formula & symmetry & case & measured & functional & result \\
\hline
Pt$_2$SnO$_6$ & P2/m & temperature: 300 & - & hybrid DFT (HSE06) & lattice thermal conductivity along c at 300 K by the Boltzmann equation in HSE06 17.50 W/(m K) \\
HfSnO$_4$ & Cmmm & temperature: 300 & - & hybrid DFT (HSE06) & lattice thermal conductivity along c at 300 K by the Boltzmann equation in HSE06 47.87 W/(m K) \\
CuBe2BS4 & I-42m & temperature: 300 & - & hybrid DFT (HSE06) & lattice thermal conductivity along c at 300 K by the Boltzmann equation in HSE06 22.23 W/(m K) \\
Na$_3$In$_2$Hf$_4$N$_8$F & P$\bar{3}$m1 & temperature: 300 & - & hybrid DFT (HSE06) & lattice thermal conductivity along c at 300 K by the Boltzmann equation in HSE06 2.02 W/(m K) \\
AlGeAs & P3m1 & temperature: 300 & - & hybrid DFT (HSE06) & lattice thermal conductivity along c at 300 K by the Boltzmann equation in HSE06 37.19 W/(m K) \\
Cs$_2$W$_3$Mo$_3$Se$_6$ & P$\bar{6}$ & temperature: 300 & - & hybrid DFT (HSE06) & lattice thermal conductivity along c at 300 K by the Boltzmann equation in HSE06 6.19 W/(m K) \\
Be5Si2N6 & C222 & temperature: 300 & - & hybrid DFT (HSE06) & lattice thermal conductivity along c at 300 K by the Boltzmann equation in HSE06 105.19 W/(m K) \\
zinc-blende ZnS & F-43m & temperature: 300 & thermal conductivity = 26.6 W/(m K) (sphalerite) & hybrid DFT (HSE06) & lattice thermal conductivity along c at 300 K by the Boltzmann equation in HSE06 35.37 W/(m K); rise in the lattice thermal conductivity in HSE06 at 300 K with one isotope of each element 11.5 % \\
KNi2CoO6 & Cmcm & temperature: 300 & - & hybrid DFT (HSE06) & lattice thermal conductivity along c at 300 K by the Boltzmann equation in HSE06 1.93 W/(m K) \\
NaAgZn$_4$Sc$_2$O$_8$ & R$\bar{3}$m & temperature: 300 & - & hybrid DFT (HSE06) & lattice thermal conductivity along c at 300 K by the Boltzmann equation in HSE06 5.23 W/(m K) \\
zinc-blende GeSi & F-43m & temperature: 300 & - & hybrid DFT (HSE06) & lattice thermal conductivity along c at 300 K by the Boltzmann equation in HSE06 135.99 W/(m K); rise in the lattice thermal conductivity in HSE06 at 300 K with one isotope of each element 49.9 % \\
Co$_2$Ga$_2$GeO$_8$ & C2/m & temperature: 300 & - & hybrid DFT (HSE06) & lattice thermal conductivity along c at 300 K by the Boltzmann equation in HSE06 20.85 W/(m K) \\
Bi$_2$Ti$_2$O$_7$ & P2$_1$ & temperature: 300 & - & hybrid DFT (HSE06) & lattice thermal conductivity along c at 300 K by the Boltzmann equation in HSE06 1.07 W/(m K) \\
Ba3WO6 & P21/c & temperature: 300 & - & hybrid DFT (HSE06) & lattice thermal conductivity along c at 300 K by the Boltzmann equation in HSE06 0.68 W/(m K) \\
ZnSi$_8$S & R3m & temperature: 300 & - & hybrid DFT (HSE06) & lattice thermal conductivity along c at 300 K by the Boltzmann equation in HSE06 8.25 W/(m K) \\
rutile HfO$_2$ & P4$_2$/mnm & temperature: 300, grain: 20 & HfO2 (phase not stated): thermal conductivity = 1.7 W/(m K) (298 K, typical insulator ceramic, specific gravity 9.0) & hybrid DFT (HSE06) & lattice thermal conductivity along c at 300 K by the Boltzmann equation in HSE06 36.38 W/(m K) \\
ZnAlON & R3m & temperature: 300, grain: 20 & - & hybrid DFT (HSE06) & lattice thermal conductivity along c at 300 K by the Boltzmann equation in HSE06 44.16 W/(m K) \\
Al$_2$SiO$_5$ & C2/c & temperature: 300 & Al2SiO5 (sillimanite, Pnma): thermal conductivity = 9.11 W/(m K) (298 K) & hybrid DFT (HSE06) & lattice thermal conductivity along c at 300 K by the Boltzmann equation in HSE06 17.70 W/(m K) \\
Al$_2$Ti$_2$GeO$_9$ & R$\bar{3}$c & temperature: 300 & - & hybrid DFT (HSE06) & lattice thermal conductivity along c at 300 K by the Boltzmann equation in HSE06 10.14 W/(m K) \\
rhombohedral GeTe & - & temperature: 300 & thermal conductivity = 3 W/(m K) (1e+21 carriers per cm³, 300 K, lattice part, pristine, p-type) & hybrid DFT (HSE06) & lattice thermal conductivity along c at 300 K by the Boltzmann equation in HSE06 2.75 W/(m K) \\
La$_6$(B$_3$O$_9$)(BO$_3$)$_3$ & Pm & temperature: 300 & - & hybrid DFT (HSE06) & lattice thermal conductivity along c at 300 K by the Boltzmann equation in HSE06 1.52 W/(m K) \\
KCuO$_2$ & Cmcm & temperature: 300 & - & hybrid DFT (HSE06) & lattice thermal conductivity along c at 300 K by the Boltzmann equation in HSE06 14.91 W/(m K) \\
2H-CuAlO$_2$ & P6$_3$/mmc & temperature: 300 & CuAlO2 (delafossite, R-3m): thermal conductivity = 3.5 W/(m K) (298 K) & hybrid DFT (HSE06) & lattice thermal conductivity along c at 300 K by the Boltzmann equation in HSE06 81.03 W/(m K) \\
Mg$_2$ZnF$_6$ & P4$_2$/mnm & temperature: 300 & - & hybrid DFT (HSE06) & lattice thermal conductivity along c at 300 K by the Boltzmann equation in HSE06 9.30 W/(m K) \\
CaB$_2$O$_4$ & C2/c & temperature: 300 & - & hybrid DFT (HSE06) & lattice thermal conductivity along c at 300 K by the Boltzmann equation in HSE06 2.53 W/(m K) \\
ZnBe$_2$Te$_3$ & P3m1 & temperature: 300 & - & hybrid DFT (HSE06) & lattice thermal conductivity along c at 300 K by the Boltzmann equation in HSE06 16.98 W/(m K) \\
Cu$_2$ZnSiTe$_3$S & Cm & temperature: 300 & - & hybrid DFT (HSE06) & lattice thermal conductivity along c at 300 K by the Boltzmann equation in HSE06 5.25 W/(m K) \\
ZnGa$_2$SnN$_4$ & I$\bar{4}$ & temperature: 300, grain: 20 & - & hybrid DFT (HSE06) & lattice thermal conductivity along c at 300 K by the Boltzmann equation in HSE06 66.67 W/(m K) \\
LaSiO2N & P4/mmm & temperature: 300, grain: 20 & - & hybrid DFT (HSE06) & lattice thermal conductivity along c at 300 K by the Boltzmann equation in HSE06 12.18 W/(m K) \\
h-MgO & P6$_3$/mmc & temperature: 300, grain: 1 & MgO (Fm-3m): thermal conductivity = 36 W/(m K) (filler material) & hybrid DFT (HSE06) & lattice thermal conductivity along c at 300 K by the Boltzmann equation in HSE06 121.82 W/(m K) \\
NiPdO$_2$ & Pmmm & temperature: 300 & - & hybrid DFT (HSE06) & lattice thermal conductivity along c at 300 K by the Boltzmann equation in HSE06 104.48 W/(m K); rise in the lattice thermal conductivity in HSE06 at 300 K with one isotope of each element 15.4 % \\
Be$_5$SeS$_4$ & I$\bar{4}$m2 & temperature: 300 & - & hybrid DFT (HSE06) & lattice thermal conductivity along c at 300 K by the Boltzmann equation in HSE06 42.77 W/(m K) \\